Computed values

Task: estimate the DFT (PBEsol) result for HfMoN₂(112̄0) surface (P6̄m2, hexagonal) (film thickness 4.5 Å).
Answer: work function 3.76 eV

Task: estimate the PBE+D3(BJ) result for a 2D sheet of Ta₂WS₆ (Cm, monoclinic) (2 monolayers).
Answer: work function 5.91 eV

Task: estimate the DFT (LDA) result for D022 TaPd₃(1 0 0) surface (I4/mmm, tetragonal) (film thickness 5.9 Å).
Answer: work function 4.94 eV

Q: What does DFT (PBEsol) give for lanthanum nickel borocarbide(1 0 0) surface (I4/mmm, tetragonal) (film thickness 3.8 Å)?
A: The work function is 3.96 eV.

Q: What does DFT (PBE) give for the (010) surface of ZrTiSi2 (Pmc21) (15.5 Å film)?
A: The work function is 3.74 eV.

Q: What does DFT (PBEsol) give for the (001) surface of rock-salt ZrN (Fm-3m) (20.4 Å film)?
A: The work function is 2.31 eV.
In the lab, ZrN (Fm-3m) shows a work function of 3.9 eV.

Q: What does DFT (LDA) give for a 2D sheet of RhAsI (remark: doubtful)?
A: The work function is 4.78 eV.

Task: estimate the DFT (PBEsol) result for CuNiSeTe(112̄0) surface (R3m, rhombohedral) (film thickness 5.5 Å).
Answer: work function 4.56 eV

Task: estimate the DFT (PBEsol) result for a (112̄0) slab of PdAu (film thickness ~8 Å, {110}-oriented with respect to the parent cubic axes, Pt in place of the outermost Pd).
Answer: work function 5.35 eV

Task: estimate the SCAN result for a (001) slab of Co₂GaAs (~9 Å thick, indexed on the ordered crystal's axes) (remark: doubtful).
Answer: work function 4.55 eV

Q: What does DFT (PBE) give for Ca₂P(112̄0) surface (R3̄m, rhombohedral) (film thickness 14.6 Å)?
A: The work function is 2.94 eV.

Q: What does hybrid DFT (HSE06) give for a (001) slab of yttrium arsenide (film thickness ~12 Å) (remark: doubtful: this k-mesh is coarse for a metal)?
A: The work function is 4.03 eV.

Q: What does DFT (LDA) give for a 2D sheet of WMoO₆ (Amm2, orthorhombic) (2 monolayers) (remark: doubtful)?
A: The work function is 8.28 eV.

Task: estimate the DFT (LDA) result for yttrium phosphide(0 0 1) surface (Fm3̄m, cubic) (film thickness 11.2 Å).
Answer: work function 4.26 eV

Task: estimate the DFT (PBE) result for Hf₂Ti₇(0 1 0) surface (Amm2, orthorhombic) (film thickness 6.8 Å).
Answer: work function 4.18 eV

Task: estimate the DFT (PBEsol) result for titanium monosilicide(0 1 0) surface (Cmmm, orthorhombic) (film thickness 10.3 Å).
Answer: work function 3.70 eV